Computed values

TASK run on extra O atom at an interstitial site near the amorphous HfO2/amorphous SiO2 interface, 0.3 Å from interface 2 in a-HfO2, bonded to 2 O for q = +2 and to 1 Hf + 1 Si for q = -2 (remark: one site in one model; shallow levels aren't counted; includes a wider rearrangement of the stack; probably a metastable form; its depth differs with its charge) finished: equilibrium trap charge state with EF at Ev of a-HfO2 = 1 e, thermodynamically stable charge state for EF at the a-HfO2 CBM = -2 e